Computed values

| formula | case | functional | remark | ground-state Bader charge of Hf [e] | Bader charge on Hf in the core-hole state, including the charge of the hole [e] |
|---|---|---|---|---|---|
| hydroxylated monoclinic HfO2(-111), with 2.3 terminal OH and 2.3 bridging OH per nm² | surface Hf atom (bonded to 6 O, and to O of the adsorbate; 1.8 Å below the adsorbate-free surface's top heavy atom) beside intact adsorbed CO2, coverage 0.76 per nm² | r²SCAN on r²SCAN+rVV10 geometries | at best metastable, as a reacted form is lower | 2.65 | 2.79 |